DFT results

ferroelectric lithium metaniobate in #161, Bi_Li defect
functional: hybrid DFT (HSE06)
remark: spin-orbit coupling matters here, and is left out; the host's gap is unsure
transition level above valence band (+4/+2): 1.94 eV
transition level below conduction band (+4/+2): 3.19 eV

2H-aluminium nitride, Pt_Al defect, total spin moment of 2 μB in the +1 charge state and 3 μB in the 0 charge state
functional: HISS
remark: this method missed its lab check
transition level above valence band (+1/0): 1.91 eV
transition level below conduction band (+1/0): 4.71 eV